DFT results

formula & functional & remark & reaction energy (each species adsorbed separately) [eV] \\
\hline
step from cyclo[CCCH(O)CHCHCH]* and O* (initial state) to cyclo[CCCCH(O)CHCH]* and OH* (final state) on the Mo(321) facet & RPBE//rev-vdW-DF2 & not checked against measurements & 0.72 \\